DFT results

clean α-Al2O3(0001), F atom (in F4W; bonded to W; one of 2 alike) of the adsorbed product of the step WF5* → WF4* + F* (earlier: WF6 dissociates at its bond to F), adsorbed at an areal density of 0.73/nm² | r²SCAN on r²SCAN+rVV10 geometries (remark: the product may have lower forms; less sure, as electrons probably drifted into a level that the hole pulls down) | net Bader charge of the core-ionized fluorine atom, core-hole charge included 0.04 e | increase in the adsorbate's Bader electron population with the core hole (an overestimate of the charge transfer) 0.37
hydroxylated MgO(111), with 13.1 bridging OH per nm², F atom (bonded to C; accepting an H bond from O; one of 2 alike) of intact adsorbed CF2, coverage 1.09 per nm² | r²SCAN on r²SCAN+rVV10 geometries (remark: at best metastable, as a reacted form is lower) | ground-state partial charge on F from Bader analysis -0.71 e | net Bader charge of the core-ionized fluorine atom, core-hole charge included 0.04 e | increase in the adsorbate's Bader electron population with the core hole (an overestimate of the charge transfer) 0.22